Within r2SCAN, Re4FeAlB2 [P-6m2] is found to have an atomic volume of 12.4 Å3/atom.